Calculated properties

| Formula | Space group | Case | Theory | Remark | Result |
|---|---|---|---|---|---|
| interstitial H in amorphous In-Si oxide (In:Si = 14:1) | - | 152-atom sample no. 3 | r²SCAN + transition-state theory | a learned potential made the glass; not checked against measurements | ratio of the proton's diffusivity to the deuteron's (at 100 °C) 1.9; ratio of the proton's diffusivity to the deuteron's (at 200 °C) 1.6; ratio of the proton's diffusivity to the deuteron's (at 300 °C) 1.4; ratio of the proton's diffusivity to the deuteron's (at 400 °C) 1.3 |
| HfZrO₄ (hafnium zirconium oxide) | Pc | Sc(Hf)-W(Hf) associate, polar orthorhombic phase, Hf and Zr in alternate (001) planes, charge 0, spin 1/2, about C1 symmetry, nucleus: O with 1 W at 2.06 Å, 2 Zr at 2.17 to 2.30 Å and 1 Hf at 2.28 Å, 2.06 Å from the atom with the most spin | r²SCAN on HSE06 geometries | in a test radical the isotropic part was over 25% off the all-electron value | isotropic ¹⁷O hyperfine coupling a -3.69 MHz; axial ¹⁷O hyperfine coupling b (A∥ = a + 2b) -4.72 MHz |
| atomic N adsorbed on α-quartz SiO2(0001) with 9.7 F per nm² | - | θ = 0.70 nm⁻² | rev-vdW-DF2//r²SCAN+rVV10 | not checked against measurements; at best metastable, as a reacted form is lower in r2SCAN+rVV10 | adsorption energy (negative if bound) -0.07 eV; adsorption energy (against half a free N2 molecule) 5.09 eV |
| Ti₅Si₃ (titanium silicide) | P6₃/mcm | La diffusing by the vacancy mechanism, replacing titanium, with a titanium-site vacancy as its partner | r2SCAN meta-GGA | this method missed its lab check; an upper bound | activation energy of diffusion at a fixed vacancy concentration 2.51 eV |